DFT results

We ran DFT (r2SCAN) on NiIr2O6 (P321) and found that its net spin moment is 0.19 μ_B/atom.

When a (110)-oriented surface of NaTi4S8 (F-43m) is calculated with DFT (r2SCAN), the surface formation energy is 0.33 J m⁻².